DFT results

According to HSE06 on r2SCAN geometries, an O atom (bonded to 1 In and 3 Zn; 3.61 Å from the defect) at interstitial H (charge -1; as a hydroxyl; nearest metals In at 2.5 Å, In at 2.5 Å, In at 2.8 Å, Zn at 2.8 Å and In at 3.0 Å) in a-InGaZnO4 cooled at a rate of 270 × 10¹² K/s (remark: such values missed their lab check; a learned potential made the glass; metals trap two of the electrons, and in HSE06 such forms are almost never as stable as charge +1) has a quadrupole coupling C_Q of ¹⁷O of 1.41 MHz.